Calculated properties

Within PBE+D3(BJ), ordered Cd0.5Zn0.5O (Pmc21, no. 26) (+2.25% biaxial (010) strain at constant perpendicular cell length) is found to have a strain energy per atom of 10.40 meV/atom and an avg. in-plane stress (+ = tension) of 5.015 GPa.
Within LDA (VWN), aktashite (Cu6Hg3As4S12) is found to have a calculated energy gap of 0.15 eV.